Computed values

monoclinic zirconium dioxide, nearest-neighbor Ta_Zr–v_O pair, charge 0, spin 1/2, on the O site with 4 Zr at a mean 2.21 Å, about C1 symmetry, nucleus: Zr with 7 O at 2.05 to 2.27 Å, 3.42 Å from the atom with the most spin
functional: HSE06
remark: hardly checked against measurements for such a metal; the isotropic part is numerically unsure by about 3 MHz; the isotropic part lacks core polarization
zirconium-91 principal hyperfine coupling (smallest in magnitude): -7.28 MHz
⁹¹Zr hyperfine interaction tensor eigenvalue of second-largest magnitude: -8.14 MHz
⁹¹Zr principal hyperfine coupling constant of largest magnitude: -8.77 MHz